Simulation summary

crystal, space group, system, method, remark, result
K4Cd4As2BiSb, I4mm, (110) in-plane biaxial strain of -1.2%, AM05, doubtful: the gap is so narrow that the bands may be crossed or inverted, calculated smallest direct gap 0.093 eV
ordered Hf0.25Zr0.75O2, I-42m, (100) in-plane biaxial strain of +0.75%, HSE, -, calculated smallest direct gap 5.736 eV; median energy of the optical transitions 9.851 eV
Ba3RhC3N3, P63/m, at 2 GPa, HSE, -, calculated smallest direct gap 1.661 eV
PbZn5S6, P3m1, -, HSE06@PBE, -, calculated smallest direct gap 1.868 eV
BaAu2P4, Fddd, at 2 GPa, PBEsol+D3(BJ), -, calculated smallest direct gap 0.565 eV
C26H10N4, P-1, at 2 GPa, SCC-DFTB+LJ (tight binding), -, calculated smallest direct gap 1.031 eV
Mg2GeTe4, I-42m, -, revTPSS, -, calculated smallest direct gap 1.572 eV
ordered Cd0.125Mg0.875S0.75Se0.25, P3m1, -, PBEsol+D3, -, calculated smallest direct gap 2.196 eV
YScInN3, Imm2, under uniaxial strain of +0.75% in the [001] direction, HSE, -, calculated smallest direct gap 2.656 eV
AlB4N3P2, Fmm2, -, rMGGAC, -, calculated smallest direct gap 1.449 eV
CsAlS2, C2/c, under uniaxial strain of -1.5% in the [010] direction, GW (G0W0@HSE06), -, calculated smallest direct gap 5.700 eV
ordered PtGeTe0.5Se0.5, P2_1, "+2% [010] uniaxial strain, lateral dimensions fixed", r²SCAN, -, calculated smallest direct gap 0.773 eV
LiCoSi2O6, R3, -, HSE, -, calculated smallest direct gap 5.051 eV
Sr2CdPBi, Cmc2_1, in the unit cell of Ca2CdPBi, LC-ωPBE, -, calculated smallest direct gap 5.195 eV; median energy of the optical transitions 8.575 eV
Ba4Au2BiP, Pmmm, +3.38% shear strain between [001] and [010], HLE17, -, calculated smallest direct gap 0.926 eV
B4P3As, I-42m, -, GGA-PBEsol, -, calculated smallest direct gap 1.246 eV
LiScTi2O6, R3, -, HSE, -, calculated smallest direct gap 5.072 eV
ScAgSe2, P-3m1, +0.75% biaxial strain in the (10-10) plane, HSE12, -, calculated smallest direct gap 2.623 eV
Mg4SSe2Te, C222, -, HSE, -, calculated smallest direct gap 3.266 eV
Sb4N6O, Pnnm, -, HSE, -, calculated smallest direct gap 2.477 eV; shear modulus (Hill average) 24.78 GPa; Young's modulus (Hill average) 66.46 GPa; Poisson's ratio (Hill average) 0.341; longitudinal speed of sound in a polycrystal 4.972 km/s; transverse speed of sound in a polycrystal 2.441 km/s
lanthanum yttrium oxide, R-3, (11-20) in-plane biaxial strain of +1.5%, DD-PBE0, -, calculated smallest direct gap 6.665 eV
GaBN2, Pmma, -, r2SCAN+rVV10, -, calculated smallest direct gap 2.601 eV
ordered PbZr0.5Ti0.5O3, P4/mmm, -, LDA+U, -, calculated smallest direct gap 1.967 eV
InGa5P2As4, Pm, "+2.4% biaxial strain in the (001) plane, other dimensions held", DSH, -, calculated smallest direct gap 1.123 eV